monoclinic V₂O₅ (vanadium pentoxide) (P2₁/c, #14) by PBEsol => me* 0.98 m_e
orthorhombic Mg₄S₂SeTe (Cmmm, #65) by LAK (remark: doubtful: it includes the strain energy of another functional's geometry) => E_form -1.24 eV atom⁻¹
WS₂ (tungsten disulfide), sheet, uniaxially strained by +1% along a shortest lattice vector, transverse dimensions unchanged by GFN1-xTB (tight binding) => elastic strain energy 1.052 meV/atom, uniaxial stress (tension positive) 1.119 N/m
CSi7 (P3m1) by PBEsol => volume 17.5 Å^3/atom
LiPtF6 (R-3) by r2SCAN => DOS within ~0.2 eV of EF 0.937 states/eV per atom
rhombohedral Ru₅GeSi₄ (R-3m, #166) by r2SCAN => volume 12.7 Å^3/atom
Pb5STe4 (I4/mmm), at 3 GPa by CHGNet 0.3.0 (machine-learned potential) => volume 31.7 Å^3/atom
PtNiAl3 (P3m1), -1.5% biaxial strain in the (11-20) plane by PBE => DOS within ~0.2 eV of EF 0.206 states/eV per atom
hexagonal Ga₂TlLa₃Mg₃ (P-6, #174) by PET-OMAD-S (machine-learned potential) => volume 25.5 Å^3/atom
ferrite (iron) by r2SCAN => DOS within ~0.2 eV of EF 0.671 states/eV per atom, mean carrier speed at the Fermi energy 5.076 10⁵ m/s, spin polarisation near the Fermi level -65.94 %, highest spin magnetic moment among all atomic sites 2.890 Bohr magnetons; vs measured: ordered moment = 2.2 μB (bcc, for Fe, 0 K, neutron diffraction)
hexagonal VCu₂MgO₄ (P-6m2, #187), -0.5% isotropic strain within the (0001) plane by AM05+U (remark: doubtful) => DOS within ~0.2 eV of EF 0.108 states/eV per atom
rhombohedral Zr₂Hf₃CN₄ (R3m, #160), -1% isotropic strain within the (10-10) plane by PBEsol => c-axis length 38.90 angstrom, ρ 11.29 g/cm³, mean nearest-neighbor separation 2.244 angstrom, shortest Hf–neighbor distance in the first coordination shell 2.217 angstrom, largest Hf–ligand distance in the first coordination shell 2.300 angstrom, lattice strain perpendicular to the (10-10) planes 0.758 %